Computed values

Compound & Symmetry & System & Theory & Result \\
\hline
SbS2 & C2/m & Bi substituting for Sb (site 2 of 2), 1 in 12 & DD-r2SCANH & calculated largest spacing between adjacent energy levels near the Fermi level 1.681 eV; calculated energy of the lowest unoccupied state relative to the highest occupied state 1.681 eV \\
Nb2MnPd & P4/mmm & (110) surface, 4.1 Å film & r²SCAN & average nearest-neighbour interatomic distance 2.484 Å; film thickness t from the outermost nuclear positions 1.955 Å; shortest interatomic contact 2.422 Å \\
In$_{2}$AlPSb$_{2}$(100) surface & I-4m2 & 8.8 Å film & r2SCAN+D4 & E$_{vac}$ − E$_{CBM}$ 3.86 eV \\
TiSn$_{3}$S$_{4}$Te$_{4}$ & Cm & - & HISS & calculated energy of the lowest unoccupied state relative to the highest occupied state 0.051 eV \\
Nb5BSi3 & P63/mcm & Ga substituting for B, 1 in 4 & r²SCAN & ΔE$_{sub}$ 2.04 eV \\
Ti$_{3}$Ta$_{3}$Ge$_{4}$ & Amm2 & - & r2SCAN+rVV10 & calculated band gap 0.00 eV \\
Y2In3 & Fdd2 & - & HSE06 & density of states within about 0.4 eV of the Fermi energy 0.575 states/eV per atom \\
Ba2ThAg2Se5 & C2/m & (100) surface, 6.3 Å film & HSE06 & calculated E$_{g}$^dir 1.256 eV \\
Tl2ZnSiTe4 & I-42m & (100) surface, 12.5 Å film & r²SCAN & specific surface energy 0.19 J m⁻² \\
LaIrAl$_{3}$(100) surface & I4mm & 8.6 Å film & MGGAC & WF 3.88 eV \\
NaLi$_{3}$B$_{4}$C$_{4}$ & P-6m2 & - & HSE06 & enthalpy of formation -0.29 eV per atom \\
HfTaSe & P4/nmm & sheet, 1 layer & HSE03 & calculated band gap 0.00 eV \\